[LDA] Mg2ZnAl intermetallic (P21/m), ordered P21/m structure with 0% unlike-atom pairs (remark: doubtful: it includes the strain energy of another functional's geometry): energy relative to the ordered Amm2 structure = 6.326 meV atom⁻¹
[SCAN] RbScGaF7 (Immm) (remark: doubtful: it includes the strain energy of another functional's geometry): energy relative to the ordered Amm2 structure = -13.28 meV atom⁻¹
[RPA@r2SCAN] C4 Hf1 Si3 (Amm2), Pm ordering: energy relative to the ordered Amm2 structure = -0.011 meV atom⁻¹
[LDA] B2 N1 P1 (Cmm2), ordered Pmm2 structure with 67% unlike-atom pairs (remark: doubtful: it includes the strain energy of another functional's geometry): energy relative to the ordered Amm2 structure = 12.53 meV atom⁻¹
[PET-MAD-S 1.6 (machine-learned potential)] PbHg3Te4 (Cm) (remark: doubtful: a label or description may not fit the structure that was computed): energy relative to the ordered Amm2 structure = -0.164 meV atom⁻¹
[rev-vdW-DF2] Ge1 Mo2 Nb4 Si3 (Immm) (remark: doubtful: it includes the strain energy of another functional's geometry): energy relative to the ordered Amm2 structure = -1.427 meV atom⁻¹
[rigid-ion Morse (force field)] BaSrZr2O6 (P4/mmm) (remark: doubtful): energy relative to the ordered Amm2 structure = 0.308 meV atom⁻¹
[optB88-vdW] Sr3Pd3Ga2Sn intermetallic (Imm2) (remark: doubtful: it includes the strain energy of another functional's geometry): energy relative to the ordered Amm2 structure = -3.006 meV atom⁻¹
[vdW-DF3-opt1] calcium magnesium zinc selenide (CaMgZn2Se4) (P1) (remark: doubtful: it includes the strain energy of another functional's geometry): energy relative to the ordered Amm2 structure = -12.16 meV atom⁻¹
[PET-OMAD-S (machine-learned potential)] Cd1 Hg3 S2 Se1 Te1 (Imm2), ordered Imm2 structure with 50% unlike-atom pairs: energy relative to the ordered Amm2 structure = -5.790 meV atom⁻¹
[r2SCAN] Fe5PtPdNi (Immm) (remark: doubtful: it includes the strain energy of another functional's geometry): energy relative to the ordered Amm2 structure = 0.570 meV atom⁻¹
[HSE06] Cd2 Mg2 S3 Se1 (Cmm2): energy relative to the ordered Amm2 structure = -0.815 meV atom⁻¹